antifluorite potassium hexachloroplatinate(IV), interstitial hydrogen (H_i) | r2SCAN+rVV10 with HSE06 band edges | transition level above valence band (+1/0): 1.99 eV | transition level below conduction band (+1/0): 1.08 eV | transition level above valence band (0/-1): 2.41 eV | transition level below conduction band (0/-1): 0.66 eV